{"formula": "omega-phase Ti", "case": "neutral Ti vacancy (14-fold site), 36-atom cell, from the pure elements", "xc": "r2SCAN", "remark": "doubtful: it includes the strain energy of another functional's geometry", "defect formation energy [eV]": 3.44}
{"formula": "ordered In0.5Ga0.5S0.25Se0.75", "sg": "P3m1", "case": "neutral interstitial In, under -0.5% of biaxial strain in the (0001) plane, 32-atom cell, from the pure elements", "xc": "PBE+D3", "remark": "doubtful: it includes the strain energy of another functional's geometry", "defect formation energy [eV]": 1.63}
{"formula": "ordered Zn0.25Cd0.75Se", "sg": "P-43m", "case": "neutral Se vacancy, 32-atom cell, from the pure elements", "xc": "revPBE", "remark": "doubtful: it includes the strain energy of another functional's geometry", "defect formation energy [eV]": 1.89}
{"formula": "MnLaSi2", "sg": "Cmcm", "case": "neutral interstitial Mn, 32-atom cell, from the pure elements", "xc": "PBEsol", "defect formation energy [eV]": 1.67}
{"formula": "Sn2GeSi5", "sg": "Pmm2", "case": "neutral Si-on-Ge antisite, 32-atom cell, from the pure elements", "xc": "PBEsol", "defect formation energy [eV]": 0.05}
{"formula": "BeGeAsP", "sg": "Pm", "case": "neutral Be-on-Ge antisite (site 2 of 2), 32-atom cell, from the pure elements", "xc": "PET-OMat-S (machine-learned potential)", "defect formation energy [eV]": 0.30}
{"formula": "BiSbTe3", "sg": "R3m", "case": "neutral Te vacancy (next to 3 Bi and 3 Sb), 35-atom cell, from the pure elements", "xc": "PBE+D3", "remark": "doubtful: it includes the strain energy of another functional's geometry", "defect formation energy [eV]": 1.59}
{"formula": "PtRhO4", "sg": "Cmmm", "case": "neutral O vacancy (next to 2 Pt and 1 Rh), 24-atom cell, from the pure elements", "xc": "LDA", "remark": "doubtful: it includes the strain energy of another functional's geometry", "defect formation energy [eV]": 3.31}
{"formula": "Au2O", "sg": "Pn-3m", "case": "neutral interstitial Au, 24-atom cell, Au-rich", "xc": "SevenNet-0 (machine-learned potential)", "defect formation energy [eV]": 2.68}
{"formula": "Al2Ga2N3Sb", "sg": "Pm", "case": "neutral Ga vacancy (next to 1 N), 32-atom cell, from the pure elements", "xc": "PBEsol", "defect formation energy [eV]": 0.96}
{"formula": "ZrTiNbN3", "sg": "Imm2", "case": "neutral Zr vacancy, 30-atom cell, from the pure elements", "xc": "PBEsol", "defect formation energy [eV]": 2.92}
{"formula": "GaAs", "case": "neutral interstitial Ga, 54-atom cell, As-rich", "xc": "MACE-MPA-0 (machine-learned potential)", "defect formation energy [eV]": 2.89}
{"formula": "ordered Mg0.5Zn0.5O", "sg": "R3m", "case": "neutral Li in an interstitial position, under +3% of biaxial strain in the (0001) plane ({111} on the underlying cubic axes), 28-atom cell, from the pure elements", "xc": "AM05", "remark": "doubtful: it includes the strain energy of another functional's geometry", "defect formation energy [eV]": -0.22}
{"formula": "defect chalcopyrite Al2ZnSe4", "case": "neutral Zn vacancy, 35-atom cell, from the pure elements", "xc": "PBE+D3", "remark": "doubtful: it includes the strain energy of another functional's geometry", "defect formation energy [eV]": 3.39}
{"formula": "PdRuLa7Te2", "sg": "Cm", "case": "neutral Ru-on-La antisite (site 1 of 7), 33-atom cell, from the pure elements", "xc": "r2SCAN+rVV10", "remark": "doubtful: it includes the strain energy of another functional's geometry", "defect formation energy [eV]": 1.21}
{"formula": "ordered In0.5Al0.5N", "sg": "Cm", "case": "neutral In vacancy (site 3 of 3), 36-atom cell, from the pure elements", "xc": "PBE", "defect formation energy [eV]": 5.47}
{"formula": "Ge2Si", "sg": "P3m1", "case": "neutral Si vacancy (site 2 of 4), 36-atom cell, Si-rich", "xc": "PET-OMat-S (machine-learned potential)", "defect formation energy [eV]": 2.38}
{"formula": "ordered Zr0.5Ti0.5N", "sg": "Amm2", "case": "neutral N vacancy (site 2 of 6), 24-atom cell, from the pure elements", "xc": "SevenNet-l3i5 (machine-learned potential)", "defect formation energy [eV]": 2.92}
{"formula": "Ba3N", "sg": "P-31m", "case": "neutral B in an interstitial position, 24-atom cell, Ba-rich", "xc": "r2SCAN", "defect formation energy [eV]": 0.39}
{"formula": "Cd3SeTe2", "sg": "P63mc", "case": "neutral Se vacancy, 36-atom cell, from the pure elements", "xc": "RPBE", "remark": "doubtful: it includes the strain energy of another functional's geometry", "defect formation energy [eV]": 2.38}
{"formula": "hcp Zr", "case": "neutral Zr vacancy, 36-atom cell, from the pure elements", "expt.": "Zr (β (bcc), Im-3m): vacancy formation energy = 1.75 eV", "xc": "LAK", "remark": "doubtful: it includes the strain energy of another functional's geometry", "defect formation energy [eV]": 2.19}
{"formula": "TaSi4C5", "sg": "P3m1", "case": "neutral Si vacancy (site 2 of 4), 40-atom cell, from the pure elements", "xc": "LDA", "remark": "doubtful: it includes the strain energy of another functional's geometry", "defect formation energy [eV]": 5.64}
{"formula": "NbSSe", "sg": "Pm", "case": "neutral H in an interstitial position, 36-atom cell, from the pure elements", "xc": "PET-MAD-S 1.6 (machine-learned potential)", "remark": "doubtful: it includes the strain energy of another functional's geometry", "defect formation energy [eV]": -0.29}
{"formula": "Na3BN2", "sg": "P2_1/c", "case": "neutral interstitial N, 24-atom cell, from the pure elements", "xc": "PBEsol", "defect formation energy [eV]": 2.28}